DFT results

Formula & Space group & Method & Average volume per atom [Å³/atom] \\
\hline
SrMg2InSn & I4mm & SCAN & 28 \\